{"formula": "La2Pd4P3", "sg": "I-4m2, tetragonal", "case": "(100) surface plane, slab thickness = 4.2 Å", "xc": "DFT (r2SCAN)", "mean NN distance [Å]": 2.511, "slab thickness between the outermost nuclei [Å]": 2.322, "closest atom–atom distance [Å]": 2.328}
{"formula": "PdAgZnIn", "sg": "F-43m, cubic", "case": "(110) surface plane, slab thickness = 6.8 Å", "xc": "DFT (r2SCAN)", "mean NN distance [Å]": 2.721, "slab thickness between the outermost nuclei [Å]": 5.121, "closest atom–atom distance [Å]": 2.623}
{"formula": "NaCl-type neptunium monoarsenide", "case": "(001) surface plane, slab thickness = 14.3 Å", "xc": "DFT (PBEsol)", "mean NN distance [Å]": 2.824, "slab thickness between the outermost nuclei [Å]": 11.69, "closest atom–atom distance [Å]": 2.772}
{"formula": "Co2PtNi3Al6", "case": "(100) film, about 12 Å thick ({102} on the underlying tetragonal axes), with Cu for the outermost Co", "xc": "DFT (PBEsol)", "mean NN distance [Å]": 2.463, "z_max − z_min of the atomic positions [Å]": 10.64, "nearest-neighbour distance from a substitution site to the rest of the slab [Å]": 2.557}
{"formula": "SrPb2O2Cl2", "sg": "C2/m, monoclinic", "case": "nanosheet, number of layers: 1", "xc": "r2SCAN+rVV10", "mean NN distance [Å]": 2.442, "z_max − z_min of the atomic positions [Å]": 3.911, "lattice constant a [Å]": 3.894, "b [Å]": 13.38}
{"formula": "CaCoNiSi2", "sg": "I-4m2, tetragonal", "case": "(100) surface plane, slab thickness = 7.7 Å", "xc": "DFT (r2SCAN)", "remark": "doubtful: the cells may differ in a second way, such as a distortion that only some of them made, so their differences needn't come from the stated change", "mean NN distance [Å]": 2.329, "slab thickness between the outermost nuclei [Å]": 6.333, "closest atom–atom distance [Å]": 2.149}
{"formula": "CrRh2", "case": "thin (10-10)-oriented layer, ~12 Å thick, outermost Rh replaced by Pd", "xc": "DFT (PBEsol)", "mean NN distance [Å]": 2.500, "z_max − z_min of the atomic positions [Å]": 10.67, "nearest-neighbour distance from a substitution site to the rest of the slab [Å]": 2.570}
{"formula": "RuFeSi", "sg": "Cmcm, orthorhombic", "case": "(100) surface plane, slab thickness = 5.7 Å", "xc": "DFT (PBEsol)", "mean NN distance [Å]": 2.366, "slab thickness between the outermost nuclei [Å]": 4.027, "closest atom–atom distance [Å]": 2.324}
{"formula": "Mn3Co", "sg": "P63/mmc, hexagonal", "case": "(0001) surface plane, slab thickness = 3.9 Å", "xc": "DFT (r2SCAN)", "mean NN distance [Å]": 2.267, "slab thickness between the outermost nuclei [Å]": 1.884, "closest atom–atom distance [Å]": 2.252}
{"formula": "Zn2Ge3O8", "case": "(100) film, about 10 Å thick (on the ordered crystal's own axes), with Cu for the outermost Zn", "xc": "DFT (PBEsol)", "mean NN distance [Å]": 1.882, "z_max − z_min of the atomic positions [Å]": 7.684, "nearest-neighbour distance from a substitution site to the rest of the slab [Å]": 1.845}
{"formula": "Nb2W6Mo3", "sg": "C2/m, monoclinic", "case": "(110) surface plane, slab thickness = 8.8 Å", "xc": "DFT (r2SCAN)", "mean NN distance [Å]": 2.660, "slab thickness between the outermost nuclei [Å]": 8.256, "closest atom–atom distance [Å]": 2.614}
{"formula": "HgCd2", "sg": "I4/mmm, tetragonal", "case": "(001) surface plane, slab thickness = 17.3 Å", "xc": "DFT (r2SCAN)", "mean NN distance [Å]": 2.933, "slab thickness between the outermost nuclei [Å]": 15.82, "closest atom–atom distance [Å]": 2.902}
{"formula": "In3Ga2As3Sb2", "sg": "Imm2, orthorhombic", "case": "(100) surface plane, slab thickness = 4.3 Å", "xc": "DFT (r2SCAN)", "mean NN distance [Å]": 2.549, "slab thickness between the outermost nuclei [Å]": 3.493, "closest atom–atom distance [Å]": 2.390}
{"formula": "BeP2", "sg": "P21/c", "case": "(001) surface, 6.9 Å film", "xc": "hybrid DFT (HSE06)", "mean NN distance [Å]": 2.083, "slab thickness between the outermost nuclei [Å]": 6.032, "closest atom–atom distance [Å]": 2.044}
{"formula": "Co3AgCu3", "sg": "R3m", "case": "(11-20) surface, 6.4 Å film", "xc": "DFT (r2SCAN)", "mean NN distance [Å]": 2.423, "slab thickness between the outermost nuclei [Å]": 5.976, "closest atom–atom distance [Å]": 2.282}
{"formula": "LaCoPdP2", "sg": "P4/nmm", "case": "(110) surface, 6.2 Å film", "xc": "DFT (r2SCAN)", "mean NN distance [Å]": 2.427, "slab thickness between the outermost nuclei [Å]": 4.328, "closest atom–atom distance [Å]": 2.181}
{"formula": "K2PtAs2", "sg": "Cmcm", "case": "(100) surface, 9.5 Å film", "xc": "DFT (r2SCAN)", "mean NN distance [Å]": 2.785, "slab thickness between the outermost nuclei [Å]": 8.823, "closest atom–atom distance [Å]": 2.447}
{"formula": "Ta2Co3Sn", "sg": "P63/mmc, hexagonal", "case": "(10-10) surface plane, slab thickness = 8.6 Å", "xc": "DFT (r2SCAN)", "mean NN distance [Å]": 2.409, "slab thickness between the outermost nuclei [Å]": 7.393, "closest atom–atom distance [Å]": 2.104}
{"formula": "IrNi5", "sg": "Amm2, orthorhombic", "case": "(010) surface plane, slab thickness = 3.8 Å", "xc": "DFT (r2SCAN)", "mean NN distance [Å]": 2.345, "slab thickness between the outermost nuclei [Å]": 2.583, "closest atom–atom distance [Å]": 2.250}
{"formula": "LaYRuCu", "case": "thin (110)-oriented layer, ~7 Å thick, outermost Cu replaced by Ag", "xc": "DFT (PBEsol)", "mean NN distance [Å]": 2.874, "z_max − z_min of the atomic positions [Å]": 5.361, "nearest-neighbour distance from a substitution site to the rest of the slab [Å]": 2.984}
{"formula": "RbNaHgF6", "sg": "P312, trigonal", "case": "(11-20) surface plane, slab thickness = 8.8 Å", "xc": "DFT (r2SCAN)", "mean NN distance [Å]": 2.107, "slab thickness between the outermost nuclei [Å]": 7.990}
{"formula": "monoclinic GeO2", "sg": "P21/c", "case": "(001) surface, 9.6 Å film", "xc": "hybrid DFT (HSE06)", "mean NN distance [Å]": 1.796, "slab thickness between the outermost nuclei [Å]": 9.428, "closest atom–atom distance [Å]": 1.745}
{"formula": "AgC2S2O6F6", "sg": "P-1", "case": "sheet, 1 layer", "xc": "r2SCAN+D3(BJ)", "mean NN distance [Å]": 1.437, "z_max − z_min of the atomic positions [Å]": 8.265, "lattice constant a [Å]": 4.891, "b [Å]": 5.051}
{"formula": "CrTi2Te4", "sg": "C2/m, monoclinic", "case": "(110) surface plane, slab thickness = 10.8 Å", "xc": "DFT (PBEsol)", "mean NN distance [Å]": 2.660, "slab thickness between the outermost nuclei [Å]": 10.11, "closest atom–atom distance [Å]": 2.581}
{"formula": "In8Sn3", "sg": "C2/m, monoclinic", "case": "(100) surface plane, slab thickness = 5.1 Å", "xc": "DFT (r2SCAN)", "mean NN distance [Å]": 3.115, "slab thickness between the outermost nuclei [Å]": 4.037, "closest atom–atom distance [Å]": 3.062}
{"formula": "MgCd2Te3", "sg": "Cmc21, orthorhombic", "case": "(110) surface plane, slab thickness = 4.5 Å", "xc": "hybrid DFT (HSE06)", "mean NN distance [Å]": 2.743, "slab thickness between the outermost nuclei [Å]": 3.723, "closest atom–atom distance [Å]": 2.731}
{"formula": "MnFe2Ni3", "sg": "P4/nmm, tetragonal", "case": "(100) surface plane, slab thickness = 7.0 Å", "xc": "DFT (PBEsol)", "mean NN distance [Å]": 2.444, "slab thickness between the outermost nuclei [Å]": 5.756, "closest atom–atom distance [Å]": 2.409}
{"formula": "CdSiPAs", "sg": "Cc", "case": "(010) surface, 8.1 Å film", "xc": "hybrid DFT (HSE06)", "mean NN distance [Å]": 2.351, "slab thickness between the outermost nuclei [Å]": 7.221, "closest atom–atom distance [Å]": 2.230}
{"formula": "Zn2Cr3O8", "sg": "C2/m, monoclinic", "case": "(100) surface plane, slab thickness = 4.7 Å", "xc": "DFT (r2SCAN)", "mean NN distance [Å]": 1.880, "slab thickness between the outermost nuclei [Å]": 2.931, "closest atom–atom distance [Å]": 1.868}
{"formula": "TaMnFeSn", "sg": "F-43m, cubic", "case": "(110) surface plane, slab thickness = 6.4 Å", "xc": "DFT (r2SCAN)", "mean NN distance [Å]": 2.616, "slab thickness between the outermost nuclei [Å]": 5.076, "closest atom–atom distance [Å]": 2.581}
{"formula": "TiGeTe4", "sg": "Cmc21, orthorhombic", "case": "nanosheet, number of layers: 1", "xc": "r2SCAN+D3(BJ)", "mean NN distance [Å]": 2.689, "z_max − z_min of the atomic positions [Å]": 7.155, "lattice constant a [Å]": 3.901, "b [Å]": 10.79}
{"formula": "Sr2AuBi", "sg": "Fm-3m", "case": "(110) surface, 13.9 Å film", "xc": "hybrid DFT (HSE06)", "mean NN distance [Å]": 3.354, "slab thickness between the outermost nuclei [Å]": 11.47, "closest atom–atom distance [Å]": 3.260}